First-principles data

unimolecular rate theory on ωB97M(2)//PBE0-D3(BJ) gives gaseous Zn(C2H5)Br (10 Pa diluted in 100 Pa N2) (remark: the same calculation in ωB97M-V missed its lab check on main-group rates) a log10 of the total unimolecular decomposition rate constant in s⁻¹ at 100 °C, one-step channels of -17.8, a log10 of the total unimolecular decomposition rate constant in s⁻¹ at 200 °C, one-step channels of -11.2, a log10 of the total unimolecular decomposition rate constant in s⁻¹ at 300 °C, one-step channels of -7.0, a log10 of the total unimolecular decomposition rate constant in s⁻¹ at 400 °C, one-step channels of -3.9 and a T(k_tot = 0.01 s⁻¹) for one-step unimolecular decomposition of 480 °C. unimolecular rate theory on ωB97M(2)//PBE0-D3(BJ) gives gaseous AlHI2 (10 Pa diluted in 100 Pa N2) (remark: the same calculation in ωB97M-V missed its lab check on main-group rates) a log10 of the total unimolecular decomposition rate constant in s⁻¹ at 100 °C, one-step channels of -23.0, a log10 of the total unimolecular decomposition rate constant in s⁻¹ at 200 °C, one-step channels of -15.7, a log10 of the total unimolecular decomposition rate constant in s⁻¹ at 300 °C, one-step channels of -11.1, a log10 of the total unimolecular decomposition rate constant in s⁻¹ at 400 °C, one-step channels of -7.8 and a T(k_tot = 0.01 s⁻¹) for one-step unimolecular decomposition of 720 °C. unimolecular rate theory on r²SCAN-D4//PBE0-D3(BJ) gives gaseous SiBr(CH3)3 (10 Pa diluted in 100 Pa N2) (remark: the same calculation in ωB97M-V missed its lab check on main-group rates; faster routes may be missing) a log10 of the total unimolecular decomposition rate constant in s⁻¹ at 100 °C, one-step channels of -27.5, a log10 of the total unimolecular decomposition rate constant in s⁻¹ at 200 °C, one-step channels of -18.0, a log10 of the total unimolecular decomposition rate constant in s⁻¹ at 300 °C, one-step channels of -12.0, a log10 of the total unimolecular decomposition rate constant in s⁻¹ at 400 °C, one-step channels of -8.1 and a T(k_tot = 0.01 s⁻¹) for one-step unimolecular decomposition of 610 °C. unimolecular rate theory on r²SCAN-D4//PBE0-D3(BJ) predicts that gaseous SiH3OH (10 Pa diluted in 100 Pa N2) (remark: the same calculation in ωB97M-V missed its lab check on main-group rates) has a log10 of the total unimolecular decomposition rate constant in s⁻¹ at 100 °C, one-step channels of -22.0, a log10 of the total unimolecular decomposition rate constant in s⁻¹ at 200 °C, one-step channels of -14.5, a log10 of the total unimolecular decomposition rate constant in s⁻¹ at 300 °C, one-step channels of -9.7, a log10 of the total unimolecular decomposition rate constant in s⁻¹ at 400 °C, one-step channels of -6.3 and a T(k_tot = 0.01 s⁻¹) for one-step unimolecular decomposition of 595 °C. unimolecular rate theory on ωB97M(2)//PBE0-D3(BJ) gives gaseous SiCl3OC(CH3)(CHC(CH3)(O)) (10 Pa diluted in 100 Pa N2) (remark: the same calculation in ωB97M-V missed its lab check on main-group rates; faster routes may be missing) a log10 of the total unimolecular decomposition rate constant in s⁻¹ at 100 °C, one-step channels of -28.4, a log10 of the total unimolecular decomposition rate constant in s⁻¹ at 200 °C, one-step channels of -19.1, a log10 of the total unimolecular decomposition rate constant in s⁻¹ at 300 °C, one-step channels of -13.1, a log10 of the total unimolecular decomposition rate constant in s⁻¹ at 400 °C, one-step channels of -8.8 and a T(k_tot = 0.01 s⁻¹) for one-step unimolecular decomposition of 625 °C. unimolecular rate theory on PBE0-D3(BJ) gives gaseous Hf(CH3)2Cp2 (10 Pa diluted in 100 Pa N2) (remark: the same calculation in ωB97M-V missed its lab check on main-group rates; faster routes may be missing) a log10 of the total unimolecular decomposition rate constant in s⁻¹ at 100 °C, one-step channels of -11.6, a log10 of the total unimolecular decomposition rate constant in s⁻¹ at 200 °C, one-step channels of -6.5, a log10 of the total unimolecular decomposition rate constant in s⁻¹ at 300 °C, one-step channels of -3.2, a log10 of the total unimolecular decomposition rate constant in s⁻¹ at 400 °C, one-step channels of -0.9 and a T(k_tot = 0.01 s⁻¹) for one-step unimolecular decomposition of 350 °C. unimolecular rate theory on PBE0-D3(BJ) predicts that gaseous Al(C2H5)2F (10 Pa diluted in 100 Pa N2) (remark: the same calculation in ωB97M-V missed its lab check on main-group rates) has a log10 of the total unimolecular decomposition rate constant in s⁻¹ at 100 °C, one-step channels of -7.1, a log10 of the total unimolecular decomposition rate constant in s⁻¹ at 200 °C, one-step channels of -2.9, a log10 of the total unimolecular decomposition rate constant in s⁻¹ at 300 °C, one-step channels of -0.1, a log10 of the total unimolecular decomposition rate constant in s⁻¹ at 400 °C, one-step channels of 1.8 and a T(k_tot = 0.01 s⁻¹) for one-step unimolecular decomposition of 230 °C. unimolecular rate theory on ωB97M-V//PBE0-D3(BJ) predicts that gaseous Al(CH3CH2CH2CH2)(CH3)2 (10 Pa diluted in 100 Pa N2) (remark: this method missed its lab check on main-group rates) has a log10 of the total unimolecular decomposition rate constant in s⁻¹ at 100 °C, one-step channels of -4.3, a log10 of the total unimolecular decomposition rate constant in s⁻¹ at 200 °C, one-step channels of -0.6, a log10 of the total unimolecular decomposition rate constant in s⁻¹ at 300 °C, one-step channels of 1.9, a log10 of the total unimolecular decomposition rate constant in s⁻¹ at 400 °C, one-step channels of 3.6 and a T(k_tot = 0.01 s⁻¹) for one-step unimolecular decomposition of 155 °C. unimolecular rate theory on r²SCAN-D4//PBE0-D3(BJ) gives gaseous Al(CH3CH(CH2)CH3)2F (10 Pa diluted in 100 Pa N2) (remark: the same calculation in ωB97M-V missed its lab check on main-group rates) a log10 of the total unimolecular decomposition rate constant in s⁻¹ at 100 °C, one-step channels of -1.1, a log10 of the total unimolecular decomposition rate constant in s⁻¹ at 200 °C, one-step channels of 1.8, a log10 of the total unimolecular decomposition rate constant in s⁻¹ at 300 °C, one-step channels of 3.8, a log10 of the total unimolecular decomposition rate constant in s⁻¹ at 400 °C, one-step channels of 5.2 and a T(k_tot = 0.01 s⁻¹) for one-step unimolecular decomposition of 80 °C. unimolecular rate theory on ωB97M(2)//PBE0-D3(BJ) predicts that gaseous Ti(N(CH3)2)4 (10 Pa diluted in 100 Pa N2) (remark: the same calculation in ωB97M-V missed its lab check on main-group rates) has a log10 of the total unimolecular decomposition rate constant in s⁻¹ at 100 °C, one-step channels of -10.2, a log10 of the total unimolecular decomposition rate constant in s⁻¹ at 200 °C, one-step channels of -3.9, a log10 of the total unimolecular decomposition rate constant in s⁻¹ at 300 °C, one-step channels of -0.7, a log10 of the total unimolecular decomposition rate constant in s⁻¹ at 400 °C, one-step channels of 1.4 and a T(k_tot = 0.01 s⁻¹) for one-step unimolecular decomposition of 250 °C. unimolecular rate theory on ωB97M(2)//PBE0-D3(BJ) predicts that gaseous Al(N(CH3)2)2(Me-amd) (10 Pa in 100 Pa of N2, Me-amd: N,N'-dimethylacetamidinate) (remark: the same calculation in ωB97M-V missed its lab check on main-group rates) has a log10 of the total unimolecular decomposition rate constant in s⁻¹ at 100 °C, one-step channels of -13.4, a log10 of the total unimolecular decomposition rate constant in s⁻¹ at 200 °C, one-step channels of -8.1, a log10 of the total unimolecular decomposition rate constant in s⁻¹ at 300 °C, one-step channels of -4.6, a log10 of the total unimolecular decomposition rate constant in s⁻¹ at 400 °C, one-step channels of -2.1 and a T(k_tot = 0.01 s⁻¹) for one-step unimolecular decomposition of 405 °C. unimolecular rate theory on r²SCAN-D4//PBE0-D3(BJ) predicts that gaseous SiH2(CH3)2 (10 Pa in 100 Pa of N2) (remark: the same calculation in ωB97M-V missed its lab check on main-group rates; faster routes may be missing) has a log10 of the total unimolecular decomposition rate constant in s⁻¹ at 100 °C, one-step channels of -23.2, a log10 of the total unimolecular decomposition rate constant in s⁻¹ at 200 °C, one-step channels of -15.4, a log10 of the total unimolecular decomposition rate constant in s⁻¹ at 300 °C, one-step channels of -10.4, a log10 of the total unimolecular decomposition rate constant in s⁻¹ at 400 °C, one-step channels of -6.8 and a T(k_tot = 0.01 s⁻¹) for one-step unimolecular decomposition of 590 °C. unimolecular rate theory on PBE0-D3(BJ) gives gaseous Al(acac)(CH3)2 (10 Pa in 100 Pa of N2, acac: acetylacetonate) (remark: the same calculation in ωB97M-V missed its lab check on main-group rates) a log10 of the total unimolecular decomposition rate constant in s⁻¹ at 100 °C, one-step channels of -17.7, a log10 of the total unimolecular decomposition rate constant in s⁻¹ at 200 °C, one-step channels of -11.3, a log10 of the total unimolecular decomposition rate constant in s⁻¹ at 300 °C, one-step channels of -7.1, a log10 of the total unimolecular decomposition rate constant in s⁻¹ at 400 °C, one-step channels of -4.1 and a T(k_tot = 0.01 s⁻¹) for one-step unimolecular decomposition of 495 °C. unimolecular rate theory on ωB97M-V//PBE0-D3(BJ) predicts that gaseous Rh(CH2CHCH2)3 (10 Pa diluted in 100 Pa N2) (remark: this method missed its lab check on main-group rates; faster routes may be missing) has a log10 of the total unimolecular decomposition rate constant in s⁻¹ at 100 °C, one-step channels of -7.6, a log10 of the total unimolecular decomposition rate constant in s⁻¹ at 200 °C, one-step channels of -1.8, a log10 of the total unimolecular decomposition rate constant in s⁻¹ at 300 °C, one-step channels of 1.6, a log10 of the total unimolecular decomposition rate constant in s⁻¹ at 400 °C, one-step channels of 3.9 and a T(k_tot = 0.01 s⁻¹) for one-step unimolecular decomposition of 195 °C. unimolecular rate theory on CCSD(T)//PBE0-D3(BJ) gives gaseous CH2CHOH (10 Pa diluted in 100 Pa N2) (remark: the same calculation in ωB97M-V missed its lab check on main-group rates; faster routes may be missing) a log10 of the total unimolecular decomposition rate constant in s⁻¹ at 100 °C, one-step channels of -32.7, a log10 of the total unimolecular decomposition rate constant in s⁻¹ at 200 °C, one-step channels of -22.7, a log10 of the total unimolecular decomposition rate constant in s⁻¹ at 300 °C, one-step channels of -16.1, a log10 of the total unimolecular decomposition rate constant in s⁻¹ at 400 °C, one-step channels of -11.5 and a T(k_tot = 0.01 s⁻¹) for one-step unimolecular decomposition of 800 °C. unimolecular rate theory on CCSD(T)//PBE0-D3(BJ) predicts that gaseous Al(CH3CH(CH2)CH3)F2 (10 Pa diluted in 100 Pa N2) (remark: the same calculation in ωB97M-V missed its lab check on main-group rates; faster routes may be missing) has a log10 of the total unimolecular decomposition rate constant in s⁻¹ at 100 °C, one-step channels of -9.7, a log10 of the total unimolecular decomposition rate constant in s⁻¹ at 200 °C, one-step channels of -4.8, a log10 of the total unimolecular decomposition rate constant in s⁻¹ at 300 °C, one-step channels of -1.6, a log10 of the total unimolecular decomposition rate constant in s⁻¹ at 400 °C, one-step channels of 0.7 and a T(k_tot = 0.01 s⁻¹) for one-step unimolecular decomposition of 285 °C.